We ran r²SCAN+rVV10 on a neutral Cl vacancy in 3R-ZrCl2 (space group R3m) (Cl-rich) and found that its formation enthalpy is 4.48 eV. When a Cs3C14(001) slab (space group P-1, No. 2) (a different cut) is calculated with r²SCAN+rVV10, the surface formation energy is 0.18 J m-2. When the (321) surface of Mo4NiGe3 (space group I4/mcm) (no spin) is calculated with r2SCAN meta-GGA, the surface formation energy is 1.86 J m-2. When TiBeCd7Si7As12P4 (space group P1, No. 1) is calculated with B3LYP, the ρ is 4.50 g/cm^3 and the decomposition energy ΔE_d (compound minus competing phases) is 63 meV atom⁻¹. When Mn2Co5Ir13 (space group R3m, No. 160) is calculated with r2SCAN meta-GGA, the largest atomic magnetic moment is 3.43 μB, the magnetization is 0.03 T, the Fermi-level spin polarization magnitude is 10 % and the ferromagnetic stabilization energy relative to the lowest competing magnetic order is -43 meV per magnetic atom. We ran r²SCAN, against HSE06's band edges on H_i in CuAl5O8 (space group F-43m, No. 216) and found that its donor level below the CBM is 1.62 eV, its acceptor level above the VBM is 2.03 eV, its depth ΔE of the deepest defect level from the closer of E_c and E_v is 1.11 eV and its E_f(H_i⁺, E_F = E_VBM) is 1.16 eV. We ran r2SCAN meta-GGA on ZrMoN2 (space group Pnma, No. 62) and found that its formation energy per atom is -1.16 eV/atom. When Ba3Cu2ScInO5Te2 (space group I4mm) is calculated with HSE06 hybrid DFT, the calculated band gap is 0.98 eV. When In4TiO8 (space group R3, No. 146) is calculated with r2SCAN meta-GGA, the ρ is 6.27 g/cm^3, the decomposition energy ΔE_d (compound minus competing phases) is 62 meV atom⁻¹ and the atomization energy per atom is 4.98 eV/atom. We ran r2SCAN meta-GGA on Ga3SeS2 (space group Cm, No. 8) (NM calculation) and found that its calculated band gap is 2.05 eV. When MnRh2Ir2Ga3 (space group F-43m) is calculated with r2SCAN meta-GGA, the largest atomic magnetic moment is 3.89 μB, the magnetization is 0.49 T, the Fermi-level spin polarization magnitude is 26 % and the ferromagnetic stabilization energy relative to the lowest competing magnetic order is 37 meV per magnetic atom. When LiCd2AlS4 (space group P21, No. 4) is calculated with G0W0 from r²SCAN (with r²SCAN's spin-orbit coupling added), the calculated lowest direct G₀W₀ quasiparticle gap including SOC is 3.49 eV and the calculated energy of the minimum direct gap above E_g in G₀W₀ with SO coupling is 0.00 eV. We ran r2SCAN meta-GGA on a CsRb2SeF(100) slab (space group Pna21, No. 33) and found that its surface formation energy is 0.20 J m-2. We ran r2SCAN meta-GGA on CsZr2N3 (space group P63/mmc, No. 194) and found that its formation energy per atom is -1.43 eV/atom. We ran r2SCAN meta-GGA on a LuSc2WRu4(221) slab (space group P4/mmm, No. 123) and found that its surface formation energy is 2.44 J m-2. When Na2BiInS4 (space group P2/c, No. 13) is calculated with HSE06 hybrid DFT, the calculated E_g (direct) is 3.03 eV and the calculated band gap with SOC is 2.20 eV. We ran r2SCAN meta-GGA on a TiFeCo(103) slab (space group Imma, No. 74) and found that its surface formation energy is 2.52 J m-2. When a Cu6Te2Se(0001) slab (space group P-3m1, No. 164) is calculated with r2SCAN meta-GGA, the surface formation energy is 0.05 J m-2. We ran r²SCAN+U on Rb12AuU5Br36 (space group P-1, No. 2) and found that its ρ is 4.36 g/cm^3 and its decomposition energy ΔE_d (compound minus competing phases) is 12 meV atom⁻¹. When a NaNb9C6S6(0001) slab (space group P-31m, No. 162) is calculated with the study of adsorption in HSE06 (starting from r²SCAN's structures), the hybrid-DFT (HSE06) adsorption energy for *O is 1.62 eV. When PbTi3O7 (space group C2/c, No. 15) is calculated with r2SCAN meta-GGA, the magnetic moment is 0.00 μ_B/atom. When KLa2AgTe4 (space group P21/c, No. 14) is calculated with r2SCAN meta-GGA, the magnetic moment is 0.00 μ_B/atom. We ran HSE06 hybrid DFT on ZnHfTa2O8 (space group C2/c, No. 15) and found that its calculated E_g (direct) is 5.88 eV, its ρ is 8.75 g/cm^3 and its decomposition energy ΔE_d (compound minus competing phases) is -5 meV atom⁻¹. We ran r2SCAN meta-GGA on the (0001) surface of Ni11Au6Si (space group P-3) and found that its ΔE_O* (r2SCAN) is 2.81 eV, its adsorption energy of OOH calculated with the r²SCAN functional is 4.36 eV and its E_ads(O) − E_ads(OOH) (r²SCAN) is -1.55 eV. When HfGe2O6 (space group C2/c) is calculated with r2SCAN meta-GGA, the E_b (hydrogenic donor) is 164.1 meV, the hydrogenic donor radius is 5.6 angstrom and the static dielectric constant for point-charge screening is 8.1. When RhInBi (space group Fmmm, No. 69) is calculated with r2SCAN meta-GGA, the formation energy per atom is -0.20 eV/atom. When K2CuAlP2 (space group P-4m2, No. 115) is calculated with HSE06 hybrid DFT, the calculated E_g (direct) is 1.08 eV. We ran an optimally tuned hybrid (PBE-based) on Zr3SiO8 (space group I-42m, No. 121) and found that its tuned short-range exact-exchange admixture is 24.5 % and its mean-square spread of the Wannier orbital chosen for optimal tuning is 1.17 Å². When the (100) surface of V3Ni6Al (space group P21/m) is calculated with BEEF-vdW, on RPBE's structures, the H adsorption energy (BEEF-vdW) is -0.36 eV, the N adsorption energy (BEEF-vdW) is -1.01 eV and the hydrogen adsorption energy minus nitrogen adsorption energy with the BEEF-vdW functional is 0.65 eV. When perovskite potassium trifluorozincate (space group Pm-3m, No. 221) is calculated with DFT (PBEsol), the modulus of rigidity (G) is 36 GPa and the E is 95 GPa. In the lab, it shows a shear modulus of 39.2 GPa (cubic perovskite, 295 K, Hill average of measured single-crystal elastic constants, ultrasonic pulse). When CdP2O4F4 (space group P2/c, No. 13) is calculated with r²SCAN+rVV10, the volume per atom is 13.5 Å³/atom. When TmZrGe4 (space group Amm2) is calculated with r2SCAN meta-GGA, the bulk modulus K is 98 GPa.